Task: estimate the DFT-r2SCAN result for the bcc Mo Σ5 (310)[001] symmetrical tilt grain boundary containing Mn (substituting for Mo, 6.37 solute atoms per nm²).
Answer: shortest Mn-Mo distance 2.47 Å, shortest Mn-Mn distance 3.15 Å, Bader charge of the Mn solute 0.08 e and expansion normal to the boundary, relative to the clean one -0.15 Å